C12H4B2Br2Cl4 (C2/c)
functional: r²SCAN+rVV10
∂Eg/∂p: -80.7 meV/GPa
theoretical dE_g/d ln V: 0.98 eV
theoretical change in the smallest direct energy gap per unit volumetric strain: 0.98 eV
B: 12.2 GPa

kesterite Ag2ZnSnS4
functional: r2SCAN
∂Eg/∂p: 21.0 meV/GPa
theoretical dE_g/d ln V: -1.30 eV
theoretical change in the smallest direct energy gap per unit volumetric strain: -1.30 eV
B: 61.6 GPa

ScNbCo2Bi2 (Pmn21)
functional: r2SCAN
∂Eg/∂p: 3.2 meV/GPa
theoretical dE_g/d ln V: -0.40 eV
theoretical change in the smallest direct energy gap per unit volumetric strain: -0.56 eV
B: 125 GPa

lanthanum zinc bismuth oxide LaZnBiO (P4/nmm)
functional: r2SCAN
∂Eg/∂p: -1.2 meV/GPa
theoretical dE_g/d ln V: 0.07 eV
theoretical change in the smallest direct energy gap per unit volumetric strain: 0.07 eV
B: 59.0 GPa

Mn2VF8 (I-42m)
functional: r²SCAN+U
∂Eg/∂p: -23.6 meV/GPa
theoretical dE_g/d ln V: 2.83 eV
fractional change in magnetic moment per fractional change in volume: 0.02
B: 120 GPa

Al2SiO5 (Pnnm)
functional: r2SCAN
∂Eg/∂p: 24.6 meV/GPa
theoretical dE_g/d ln V: -3.82 eV
theoretical change in the smallest direct energy gap per unit volumetric strain: -3.82 eV
B: 156 GPa
experimental value: bulk modulus = 161.96 GPa (andalusite, single crystal, 298 K, adiabatic, Hill average from single-crystal elastic constants, Brillouin scattering)

CaMn(SeO4)2 (I-4m2)
functional: r²SCAN+U
∂Eg/∂p: 10.4 meV/GPa
theoretical dE_g/d ln V: -0.81 eV
fractional change in magnetic moment per fractional change in volume: 0.03
B: 77.8 GPa

Zr2OS3 (C2/m)
functional: r2SCAN
∂Eg/∂p: -37.4 meV/GPa
theoretical dE_g/d ln V: 2.23 eV
theoretical change in the smallest direct energy gap per unit volumetric strain: 2.84 eV
B: 59.7 GPa

Gd2(CN2)NI (Cmmm)
functional: r2SCAN
∂Eg/∂p: 5.5 meV/GPa
theoretical dE_g/d ln V: -0.46 eV
theoretical change in the smallest direct energy gap per unit volumetric strain: -0.46 eV
fractional change in magnetic moment per fractional change in volume: 0.01
B: 84.1 GPa

C16H14CdO7 (P-1)
functional: r²SCAN+rVV10
∂Eg/∂p: -19.2 meV/GPa
theoretical dE_g/d ln V: 0.38 eV
B: 19.9 GPa

KHSiO3 (Cmce)
functional: r2SCAN
∂Eg/∂p: 98.4 meV/GPa
theoretical dE_g/d ln V: -4.57 eV
theoretical change in the smallest direct energy gap per unit volumetric strain: -4.07 eV
B: 46.4 GPa

Rb6Si2O7 (P21/c)
functional: r2SCAN
∂Eg/∂p: 133 meV/GPa
theoretical dE_g/d ln V: -5.57 eV
theoretical change in the smallest direct energy gap per unit volumetric strain: -5.57 eV
B: 41.7 GPa

C8H4ClN2OTl (P21/c)
functional: r²SCAN+rVV10
∂Eg/∂p: -18.1 meV/GPa
theoretical dE_g/d ln V: 0.25 eV
theoretical change in the smallest direct energy gap per unit volumetric strain: 0.27 eV
B: 13.6 GPa

C8H14O4 (P1)
functional: r²SCAN+rVV10
∂Eg/∂p: -57.5 meV/GPa
theoretical dE_g/d ln V: 0.68 eV
theoretical change in the smallest direct energy gap per unit volumetric strain: 0.43 eV
B: 11.9 GPa

rubidium molybdenum sulfide Rb2MoS4 (Pnma)
functional: r²SCAN+rVV10
∂Eg/∂p: -61.9 meV/GPa
theoretical dE_g/d ln V: 1.16 eV
theoretical change in the smallest direct energy gap per unit volumetric strain: 1.16 eV
B: 18.8 GPa

barium calcium magnesium selenide BaCa2MgSe4 (Cmcm)
functional: r²SCAN+rVV10
∂Eg/∂p: -42.5 meV/GPa
theoretical dE_g/d ln V: 1.95 eV
theoretical change in the smallest direct energy gap per unit volumetric strain: 1.16 eV
B: 45.9 GPa

CaBr2·4H2O (P-1)
functional: r²SCAN+rVV10
∂Eg/∂p: 124 meV/GPa
theoretical dE_g/d ln V: -3.36 eV
theoretical change in the smallest direct energy gap per unit volumetric strain: -3.36 eV
B: 27.1 GPa

magnesium fluoride MgF2 (I41/amd)
functional: r2SCAN
∂Eg/∂p: 70.7 meV/GPa
theoretical dE_g/d ln V: -5.35 eV
theoretical change in the smallest direct energy gap per unit volumetric strain: -6.06 eV
B: 75.6 GPa
experimental value: MgF2 (rutile, P42/mnm): bulk modulus = 101.6 GPa (isothermal, ultrasonic)

Ag2SeO4 (Fddd)
functional: r2SCAN
∂Eg/∂p: -25.1 meV/GPa
theoretical dE_g/d ln V: 1.48 eV
theoretical change in the smallest direct energy gap per unit volumetric strain: 1.93 eV
B: 59.1 GPa

Ba2AuP (Fm-3m)
functional: r²SCAN+rVV10
∂Eg/∂p: 2.6 meV/GPa
theoretical dE_g/d ln V: -0.11 eV
theoretical change in the smallest direct energy gap per unit volumetric strain: 0.24 eV
B: 43.8 GPa

magnesium gallium oxide MgGa2O4 (Cm)
functional: r2SCAN
∂Eg/∂p: 41.7 meV/GPa
theoretical dE_g/d ln V: -8.04 eV
theoretical change in the smallest direct energy gap per unit volumetric strain: -8.00 eV
B: 193 GPa
experimental value: MgGa2O4 (spinel, Fd-3m): bulk modulus = 192 GPa (derived from measured elastic constants)

lithium calcium rhenium nitride LiCa2ReN4 (P21/m)
functional: r2SCAN
∂Eg/∂p: -5.0 meV/GPa
theoretical dE_g/d ln V: 0.47 eV
theoretical change in the smallest direct energy gap per unit volumetric strain: 0.15 eV
B: 95.0 GPa

chalcopyrite CuAlSe2
functional: r2SCAN
∂Eg/∂p: 74.3 meV/GPa
theoretical dE_g/d ln V: -5.35 eV
theoretical change in the smallest direct energy gap per unit volumetric strain: -5.35 eV
B: 72.1 GPa
experimental value: bulk modulus = 84 GPa (chalcopyrite)

sodium barium tin telluride Na2BaSnTe4 (I-42m)
functional: r²SCAN+rVV10
∂Eg/∂p: -57.5 meV/GPa
theoretical dE_g/d ln V: 1.48 eV
theoretical change in the smallest direct energy gap per unit volumetric strain: 1.48 eV
B: 25.8 GPa

Na3LiP2O7 (C2221)
functional: r2SCAN
∂Eg/∂p: 105 meV/GPa
theoretical dE_g/d ln V: -5.55 eV
theoretical change in the smallest direct energy gap per unit volumetric strain: -5.78 eV
B: 53.1 GPa

Sr3Si4 (P42/mnm)
functional: r2SCAN
∂Eg/∂p: -30.7 meV/GPa
theoretical dE_g/d ln V: 1.27 eV
theoretical change in the smallest direct energy gap per unit volumetric strain: 2.34 eV
B: 41.4 GPa

β-GeSe2
functional: r²SCAN+rVV10
∂Eg/∂p: 9.4 meV/GPa
theoretical dE_g/d ln V: -0.12 eV
theoretical change in the smallest direct energy gap per unit volumetric strain: -0.14 eV
B: 12.6 GPa

Na2Cu2(P2O7)F2 (C2/c)
functional: r2SCAN
∂Eg/∂p: 5.9 meV/GPa
theoretical dE_g/d ln V: -0.34 eV
theoretical change in the smallest direct energy gap per unit volumetric strain: -0.36 eV
fractional change in magnetic moment per fractional change in volume: -0.02
B: 56.8 GPa

Mn2O(PO4) (C2/c)
functional: r²SCAN+U
∂Eg/∂p: -9.4 meV/GPa
theoretical dE_g/d ln V: 1.23 eV
fractional change in magnetic moment per fractional change in volume: 0.20
B: 131 GPa

Sr4LaMn5O15 (C2/m)
functional: r²SCAN+U
∂Eg/∂p: -20.5 meV/GPa
theoretical dE_g/d ln V: 3.73 eV
fractional change in magnetic moment per fractional change in volume: 0.46
B: 181 GPa

C4H4CdN6S4 (C2/c)
functional: r²SCAN+rVV10
∂Eg/∂p: -117 meV/GPa
theoretical dE_g/d ln V: 2.37 eV
theoretical change in the smallest direct energy gap per unit volumetric strain: 2.05 eV
B: 20.3 GPa

CsLiBaP2O7 (P21/c)
functional: r2SCAN
∂Eg/∂p: 109 meV/GPa
theoretical dE_g/d ln V: -4.00 eV
theoretical change in the smallest direct energy gap per unit volumetric strain: -4.00 eV
B: 36.6 GPa